Calculated properties

Crystal  Symmetry  System  Theory  Remark  Result
cubic gallium arsenide (GaAs)  No. 216  Ge_As at the Ga-core Lomer edge dislocation, Burgers vector 1/2⟨110⟩, line along ⟨110⟩, glide plane (001), core structure: 5/7 ring, one defect per 16.0 Å of line  DFT (r2SCAN)  the crystal between the cell's cores is strongly sheared  distance between germanium and its closest atom in the bulk, charge -1 2.40 Å; Löwdin charge of Ge in the bulk, charge state -1 -0.16 e
β-Si$_{3}$N$_{4}$(0001) with NH$_{2}$ and NH coverages of 6.0 and 6.0 nm⁻²  -  band of the symmetric N-H stretch of weakly hydrogen-bonded NH2 bonded to Si (one mode per cell) at the reacting site after the step Ru(chd)(CO)3 → Ru(chd)(CO)2* + CO (chd = 1,3-cyclohexadiene), lateral cell size 1.5 nm²  r²SCAN+rVV10  such values missed their lab check in r2SCAN+rVV10; the product may have lower forms  ω$_{harm}$ 3522 cm-1; ω$_{harm}$ (D in place of H) 2546 cm-1
thermal ALD of TiSi on Si-terminated TiSi(210) (axes b < c < a) from TiCpCl3, then SiH2Cl2  -  doses: 10 Pa for 2 s then 100 Pa for 10 s, with 5 s purges  a mean-field microkinetic model on r²SCAN+rVV10//rev-vdW-DF2 (worse than guessing on published processes)  this model missed its lab check; the model has no sink for the precursor's carbon, so any that stays limits growth; some by-products' volatility is assumed; no growth of TiSi, with solid SiC favoured; that may be false, as this functional puts deposition too far uphill  net growth per cycle (GPC) of Si at 200 °C 0.00 atoms/nm²; net growth per cycle (GPC) of Ti at 200 °C 0.00 atoms/nm²; net growth per cycle (GPC) of Si at 300 °C 0.00 atoms/nm²; net growth per cycle (GPC) of Ti at 300 °C 0.00 atoms/nm²; net growth per cycle (GPC) of Si at 400 °C 0.00 atoms/nm²; net growth per cycle (GPC) of Ti at 400 °C 0.00 atoms/nm²
TaSi2  P6222  interstitial Rh  optB86b-vdW on r²SCAN geometries  not checked against measurements  dissolution energy of Rh, referenced to bulk Rh 2.15 eV
Ni_6/TiC(100) (clean surface)  -  lowest-energy geometry found, no chemical reaction with the support  r²SCAN+rVV10  this method missed its lab check  energy released per atom when isolated adatoms aggregate into the cluster (positive if exothermic) 0.74 eV; energy per atom above the bulk-metal reference 0.85 eV; per-atom atomisation energy of the adsorbed cluster into gas-phase atoms, leaving the clean slab 4.00 eV; splitting energy into 4-atom + 2-atom adsorbed clusters 1.04 eV; splitting energy into 3-atom + 3-atom adsorbed clusters 1.66 eV
a-GaZnO (Ga:Zn = 2:1)  -  O atom (bonded to 3 Ga at 1.81 to 1.94 Å), melt-quench model no. 4, without defects  DFT (r2SCAN)  such values missed their lab check; a learned potential made the glass  ¹⁷O quadrupolar coupling constant C_Q 5.77 MHz; quadrupolar asymmetry 0.40
rutile germania  No. 136  Cr-for-Ge substitution (Cr$_{\mathrm{Ge}}$), lowest formation energy configuration for each q  DD-r²SCAN  not checked against measurements  E(0/-) - E$_{VBM}$ 1.88 eV; rate of change with pressure of E$_{T}$ − E$_{V}$ for the (0/-1) level 19 meV/GPa; linear pressure coefficient of E$_{CBM}$ − ε(0/-1) 33 meV/GPa
anatase titanium dioxide  No. 141  Y-for-Ti substitution (Y$_{\mathrm{Ti}}$), spin magnetic moments of 2 and 1 μB in charge states +1 and 0, respectively  DFT (r2SCAN)  the same atoms are lower as another defect  configuration-coordinate difference ΔQ between the q = +1 and q = 0 equilibrium geometries 2.62 amu^½ Å; maximum atomic displacement between charge states +1 and 0 0.20 Å